DD-PBE0 on HSE06 geometries predicts that a nitrogen-for-oxygen substitution next to lithium at an interstitial site in monoclinic hafnium(IV) oxide [#14] (charge +1, spin 1/2, on the O site with 3 Hf at a mean 2.08 Å, about C1 symmetry, nucleus: Hf with 6 O at 2.07 to 2.23 Å, 1 N at 2.15 Å and 1 Li at 2.46 Å, 2.15 Å from the atom with the most spin) (remark: this charge is never the stable one; the isotropic part lacks core polarization) has an isotropic hyperfine coupling constant of ¹⁷⁷Hf of -16.2 MHz and a ¹⁷⁷Hf anisotropic hyperfine parameter b (A∥ = a + 2b) of -0.83 MHz.